Calculations on the cesium neodymium telluride CsNdTe$_2$ (space group R$\bar{3}$m, no. 166) with r²SCAN+rVV10 yield a weighted surface energy of the Wulff shape of 0.37 J/m², a flatness of the equilibrium crystal shape of 1, an elongation of the crystal's equilibrium form of 1, an ECS sphericity of 0.85 and a formation energy of a 5 nm nanoparticle of -1.552 eV per atom.
With r²SCAN, we obtain for Mg$_{12}$AlB$_{17}$O$_{39}$ (space group I$\bar{4}$, no. 82) a mass per unit volume of 2.93 g/cm3, an E$_{hull}$ (compound itself excluded from the hull) of 37 meV atom⁻¹ and a cohesive energy of 6.27 eV per atom.
With r²SCAN+rVV10, we obtain for RuC$_{16}$S$_7$F$_{48}$ (space group Cm, no. 8) a volume per atom of 13.2 Å^3/atom.
With r²SCAN+rVV10, we obtain for Li$_8$Zn$_2$As$_2$Se$_3$ (space group R$\bar{3}$m, no. 166) a volume per atom of 17.5 Å^3/atom.
With r²SCAN+U, we obtain for the nickel tungsten oxide Ni$_2$W$_3$O$_8$ (space group P6$_3$mc, no. 186) an O₂ evolution overvoltage of 2.88 V, a reaction Gibbs energy ΔG of the OH-to-O step of -0.62 eV, an OH* binding free energy ΔG_OH of -1.25 eV and an absolute deviation of ΔG_O − ΔG_OH from 1.6 eV of 2.22 eV.
Calculations on La$_3$P$_2$N (space group Pnma, no. 62) with the study of doping limits (r²SCAN, against HSE06's band edges) yield a p-type Fermi-level pinning energy above the valence-band maximum of 0.31 eV and an upper limit of the Fermi level under n-type doping, measured down from the CBM of -1.20 eV.
Calculations on Sr$_2$MgCdAs$_2$Te (space group R3m, no. 160) with r²SCAN+rVV10 yield a net magnetic moment μ of 0.00 μB/atom.
Calculations on Sc6AsS3 (space group P21/m) with r²SCAN yield an elongation of the crystal's equilibrium form of 1, a flatness of the equilibrium crystal shape of 1.01, a relative area of the most exposed facet family in the Wulff construction of 20 %, a weighted surface energy of the Wulff shape of 1.01 J/m², a formation energy of a 5 nm nanoparticle of -1.408 eV per atom and an ECS sphericity of 0.92.
Calculations on intermetallic VRu$_3$ (space group C2/m, no. 12) with r²SCAN yield an E$_{hull}$ (compound itself excluded from the hull) of 149 meV atom⁻¹ and a density of states at the Fermi energy of 1.06 per eV per atom.
Calculations on the (211) facet of cubic perovskite BaMoO$_3$ with r²SCAN yield a work function φ of 3.30 eV.
With r²SCAN, we obtain for SrRuO3 (space group Cmcm) a calculated smallest direct gap of 0.55 eV.
With r²SCAN+U, we obtain for the (110) facet of Cu$_3$Ge$_2$Nb$_2$O$_{12}$ (space group Pn$\bar{3}$, no. 201) (remark: may be polar) a surface energy γ of 1.38 J/m².
Calculations on the (101) facet of PdRuSbTe$_3$ (space group Pm, no. 6) with r²SCAN+rVV10 yield a surface energy γ of 0.77 J/m².
With r²SCAN, we obtain for intermetallic Sc$_2$CuIn (space group Fm$\bar{3}$m, no. 225) an incompressibility of 84 GPa.
With r²SCAN, we obtain for NaLaTa2O7 (space group P4122) an incompressibility of 161 GPa.
With r²SCAN+U+rVV10, we obtain for Cu$_2$Si$_2$O$_5$ (space group Ccc2, no. 37) a mass per unit volume of 3.30 g/cm3.
With GGA-PBEsol, we obtain for the (210) surface of ZrRuB (space group Pmma) a surface energy γ of 3.01 J/m².
Calculations on the silver tantalum fluoride AgTa$_2$F$_{12}$ (space group P$\bar{1}$, no. 2) with r²SCAN+D4 yield a mass per unit volume of 5.35 g/cm3 and an E$_{hull}$ (compound itself excluded from the hull) of -12 meV atom⁻¹.
With r²SCAN, we obtain for the (001) facet of Ti$_3$Ta$_{18}$Nb$_3$Hg$_5$Cd (space group Cm, no. 8) a surface energy γ of 0.75 J/m².
With r²SCAN, we obtain for the titanium molybdenum carbide Ti$_3$MoC$_4$ (space group P6$_3$/mmc, no. 194) a volume per atom of 10.1 Å^3/atom.
Calculations on GeSi$_4$H$_2$Br (space group C2/m, no. 12) with r²SCAN+rVV10 yield a calculated energy band gap of 1.50 eV.
With G0W0@r²SCAN, we obtain for CsLa$_2$PS$_2$ (space group R$\bar{3}$m, no. 166) a calculated fundamental band gap from G₀W₀ of 1.25 eV.
Calculations on the scandium zirconium nitride ScZr$_4$N (space group C2/c, no. 15) with r²SCAN yield a volume per atom of 20.1 Å^3/atom.
With r²SCAN, we obtain for intermetallic Ca$_8$Al$_3$ (space group C2/m, no. 12) (remark: the magnetic order is undecided) a largest atomic magnetic moment of 0.08 μ_B, a magnetization of 0.02 T and a modulus of the electron spin polarization P(E$_F$) of 39 %.
With HSE, we obtain for La$_8$Ti$_7$TcSb$_8$O$_{48}$ (space group P312, no. 149) a calculated energy band gap of 3.27 eV.
With HSE, we obtain for Hg$_{11}$Cd$_{15}$Te$_{20}$Se$_6$ (space group R3m, no. 160) a calculated energy band gap of 0.73 eV.
With r²SCAN, we obtain for CsZnAmSe$_2$S (space group Cmcm, no. 63) a mass per unit volume of 5.81 g/cm3, an E$_{hull}$ (compound itself excluded from the hull) of -1 meV atom⁻¹ and a cohesive energy of 3.59 eV per atom.
With r²SCAN+rVV10, we obtain for GdBi$_{30}$CrSe$_{40}$S$_8$ (space group P1, no. 1) (remark: the magnetic order is undecided) a largest atomic magnetic moment of 6.98 μ_B.
With r²SCANh, we obtain for Zn2Sn2AsP3 (space group C2) a formation enthalpy of -0.28 eV per atom.
With r²SCAN, we obtain for Ba4Sc3TcO12 (space group Im-3m) a volume per atom of 14.0 Å^3/atom.
With r²SCAN, we obtain for BiCu16Hg8Si7Te31I (space group Cm) a net magnetic moment μ of 0.00 μB/atom.
Calculations on Ba$_2$Ti$_3$NbAs$_4$O$_2$ (space group Cmmm, no. 65) with r²SCAN yield a formation enthalpy of -1.71 eV per atom.